formula; symmetry; system; theory; remark; substitution energy E_sub [eV]
SrRuRhP2; I-4m2; Hf substituting for Sr, 1 in 5; GGA-PBEsol; -; 2.2
Zn2GeSiN4; #82; Sn atom occupying a Ge lattice site (SnGe), substitution level 1/4; HSE; doubtful: it includes the strain energy of another functional's geometry; 1.5